Computed values

crystal, space group, case, method, calculated band-gap energy [eV]
NiRuTi2Ge2, "Pmn21, #31", "(1 1 0) face, slab thickness = 9.7 Å", DFT (PBEsol), 0.00
CoC4N2H4Cl2, "Cmmm, #65", "two-dimensional (2D) nanosheet, 1 monolayer", rVV10, 0.31
Pd2RuSc3, "P4/mmm, #123", -, r2SCAN-L, 0.00
Ga5CoRh4, "P4/mmm, #123", "(1 1 0) face, slab thickness = 6.3 Å", r2SCAN meta-GGA, 0.00